- tetragonal LaTiGe (space group P4/nmm, No. 129), (100)-oriented surface, slab thickness = 6.2 Å: r2SCAN (remark: doubtful) vacuum work function 3.30 eV
- Pt3AgCu8 (space group C2/m): vdW-DF2 (remark: doubtful: it includes the strain energy of another functional's geometry) formation energy 0.01 eV per atom
- rock-salt HgS: WC electronic density of states near the Fermi level (within about 0.4 eV) 0.405 states/eV per atom
- orthorhombic In₂TiO₃ (space group Pnma, No. 62), (100)-oriented surface, slab thickness = 17.9 Å: r2SCAN ionization energy 4.61 eV
- Al2S3 (space group C2/m): TM (remark: doubtful: it includes the strain energy of another functional's geometry) formation energy -1.11 eV per atom; vs experiment: Al2S3 (P61): formation enthalpy = -172.9 kcal/mol (298 K, combustion microbomb calorimetry)
- trigonal In₃Cu₂Co₂Sb₃ (space group P3m1, No. 156), (112̄0)-oriented surface, slab thickness = 4.1 Å: BEEF-vdW (remark: doubtful: it includes the strain energy of another functional's geometry) surface energy σ 0.59 J/m2
- monoclinic Li₂ScMnSe₄ (space group P2/m, No. 10), neutral Mn vacancy (V_Mn), 32-atom cell, μi = μi(pure element): r2SCAN E_f 3.31 eV
- tetragonal FePdP (space group P4/nmm, No. 129): PBEsol unit-cell edge length a 3.599 angstrom, length of lattice vector c 5.715 angstrom
- orthorhombic NbW₂Mo₄ (space group Fmmm, No. 69), (100)-oriented surface, slab thickness = 4.7 Å: r2SCAN surface energy σ 3.54 J/m2
- hexagonal V₄AgGaC₂ (space group P6̄m2, No. 187): PBEsol K0 184 GPa
- triclinic CuAg₃Ge₂S₆ (space group P1, No. 1): BEEF-vdW electronic density of states near the Fermi level (within about 0.4 eV) 0.119 states/eV per atom
- triclinic La₃NiCu₃ (space group P1̄, No. 2), Pt dopant on a Cu site (Pt_Cu) (next to 2 Cu), 1 in every 12 substituted: r2SCAN unit-cell edge length a 3.993 angstrom, b-axis length 5.773 angstrom, length of lattice vector c 14.92 angstrom, average of the 2 shortest interatomic distances from the doping site 2.864 angstrom, ΔV_atom/V_atom 0.480 %
- tetragonal BaRh₂P₂ (space group I4/mmm, No. 139): SCAN electronic density of states near the Fermi level (within about 0.4 eV) 0.637 states/eV per atom
- Th3Pt4 (space group R-3), neutral Pt vacancy (site 2 of 3), 28-atom cell, Th-rich: r2SCAN E_f -0.51 eV
- hexagonal Fe₃GeTe₂ (space group P6₃/mmc, No. 194), atomically thin sheet, 2-layer stack: rVV10 cleaving energy 0.53 J/m2
- KSrRhH6 (space group F-43m), (110) surface, 8.1 Å film: PBEsol surface energy σ 0.43 J/m2
- triclinic ordered InAs₀.₅Sb₀.₅ (space group P1, No. 1), Ga dopant on an In site (Ga_In) (site 2 of 4), 1 in every 16 substituted: r2SCAN unit-cell edge length a 4.453 angstrom, b-axis length 7.727 angstrom, length of lattice vector c 7.735 angstrom, average of the 4 shortest interatomic distances from the doping site 2.622 angstrom, ΔV_atom/V_atom -1.249 %
- tetragonal CsCl₂ (space group I4/mmm, No. 139), Sr dopant on a Cs site (Sr_Cs), 1 in every 10 substituted: HSE06 (remark: doubtful: the cell's symmetry or starting geometry may have kept it from a lower structure) average of the 9 shortest interatomic distances from the doping site 3.525 angstrom
- rhombohedral ordered GaSe₀.₅S₀.₅ (space group R3m, No. 160), neutral antisite Ga on the S sublattice (Ga_S), 28-atom cell, μi = μi(pure element): LDA (remark: doubtful: it includes the strain energy of another functional's geometry) E_f 3.32 eV
- monoclinic GaSe (space group C2/m, No. 12), atomically thin sheet, 2-layer stack: HSE06+D3(BJ) conduction band minimum below the vacuum level 3.40 eV; vs experiment: GaSe (phase not stated): electron affinity = 3.35 eV
- Pd3CuGa2 (space group Ibam), (010) surface, 6.6 Å film: HSE06 (remark: doubtful: it includes the strain energy of another functional's geometry) surface energy σ 1.08 J/m2
- monoclinic Hf₂Sn₂Ge₄SO₁₅ (space group Cm, No. 8), dopants on mutually distant sites: PET-OMat-S (machine-learned potential) pair association energy (negative favors association) -0.502 eV
- Heusler TiPd2Sn (space group Fm-3m), (110) surface, 9.0 Å film: r2SCAN average nearest-neighbour interatomic distance 2.689 angstrom, separation of the film's two opposite outermost atomic planes 7.236 angstrom, closest atom–atom distance 2.645 angstrom
- LaAuO (space group P4/nmm), (101) surface, 7.0 Å film: MS-PBEl (remark: doubtful: it includes the strain energy of another functional's geometry) surface energy σ 0.51 J/m2
- orthorhombic Sr₂OTe (space group Cmcm, No. 63), (100)-oriented surface, slab thickness = 10.6 Å: HSE06 theoretical band gap Eg 1.95 eV
- trigonal MgYCuP₂ (space group P3m1, No. 156), (112̄0)-oriented surface, slab thickness = 4.0 Å: r2SCAN+D3(BJ) theoretical Eg^dir 1.459 eV
- PdGaF6 (space group P-1), (010) surface, 11.2 Å film: r2SCAN+SOC theoretical band gap Eg 0.00 eV
- Fr2AgAuCl6 (space group I4/mmm), (100) surface, 3.6 Å film: HSE06 theoretical Eg^dir 2.560 eV
- rhombohedral Li₂MgZnN₂ (space group R3m, No. 160), neutral antisite Zn on the N sublattice (Zn_N) (next to 4 Li, 3 Mg and 1 Zn), periodic cell with 24 atoms: HSE06 theoretical E_LUMO − E_HOMO 0.000 eV, max. atomic spin moment ms 0.205 μB
- monoclinic V₃Se₄ (space group C2/m, No. 12), (110)-oriented surface, slab thickness = 12.8 Å: PBEsol (remark: not the ground state) vacuum work function 4.75 eV
- monoclinic PtPd₂Au (space group C2/m, No. 12), (112̄0)-oriented surface, slab thickness = 6.9 Å: PBEsol vacuum work function 4.99 eV
- hexagonal Ca₃InN₃ (space group P6₃/m, No. 176), (0001)-oriented surface, slab thickness = 10.0 Å: LDA conduction band minimum below the vacuum level 3.60 eV